{"compound": "SrHfF6", "space_group": "P21/c", "method": "r²SCAN", "calculated least direct gap slope with log volume [eV]": -3.21, "hydrostatic bulk modulus [GPa]": 50.0}
{"compound": "ScZrNS", "space_group": "R3m", "method": "r²SCAN", "formation energy [eV per atom]": -1.95}
{"compound": "Sr5Fe5O14", "space_group": "Pmmm", "method": "r²SCAN+U", "remark": "metallic, and in good metals electrons carry most of the heat", "bulk over shear modulus": 1.75, "longitudinal sound speed [km/s]": 7.01, "transverse sound speed [km/s]": 3.99, "mean sound speed [km/s]": 4.44, "Debye temperature [K]": 577, "minimum lattice thermal conductivity [W/(m K)]": 1.6}
{"compound": "CsSrIrH6", "space_group": "P312", "method": "r²SCAN", "calculated least direct gap [eV]": 2.83, "calculated band gap with spin-orbit coupling [eV]": 2.48}